DFT results

a collision-limit estimate on PBE0-D3(BJ) run on the gas-phase reaction InMe2(SiCl3) → InMe2 + SiCl3 (remark: not checked against measurements) finished: log10 of the upper-bound first-order rate constant (s⁻¹) in the high-pressure limit at 200 °C = -10.2, log10 of the upper-bound first-order rate constant (s⁻¹) in the high-pressure limit at 300 °C = -5.1, log10 of the upper-bound first-order rate constant (s⁻¹) in the high-pressure limit at 400 °C = -1.5